Calculated properties

crystal  symmetry  system  theory  remark  result
ordered Hg0.4Zn0.6S0.4Te0.6  R3m  -  GGA-PBEsol  without LO-TO splitting  highest optical phonon frequency at Γ 313 1/cm
Ca3SnF2  Cmcm  +0.8% biaxial strain in the (001) plane  WC  -  volume per atom 22.7 Å^3/atom
ordered AlP0.625Sb0.375  Pm  -  DFT-LDA  doubtful: it includes the strain energy of another functional's geometry  enthalpy of formation -0.41 eV per atom
ZnLuGaSe2STe  P1  -  r²SCAN  -  static εr 13.0